First-principles data

the reaction Ru(CH3C(CH2)CC(CH2)CH3)(EtCp)* → Ru(EtCp)* + CH3C(CH2)CC(CH2)CH3* on Ru(10-11) by harmonic transition-state theory on RPBE//rev-vdW-DF2 → log10 of the forward rate constant in s⁻¹ (200 °C) 10.0, log10 of the forward rate constant in s⁻¹ (300 °C) 10.6, log10 of the forward rate constant in s⁻¹ (400 °C) 11.0, log10 of the backward rate constant in s⁻¹ (300 °C, per site at unit coverages) 0.2